Ac2 Hg1 S4 [I-42d] by HSE -> calculated smallest direct gap 2.40 eV, calculated fundamental gap including spin–orbit effects 2.40 eV
Bi1 Lu1 O4 [P2/c] by HSE -> calculated smallest direct gap 2.06 eV
Al2 O11 Te4 [P21/c] by HSE -> calculated smallest direct gap 4.05 eV, calculated fundamental gap including spin–orbit effects 3.92 eV
Bi1 Sb1 Te1 [Pnma] by HSE -> calculated smallest direct gap 0.08 eV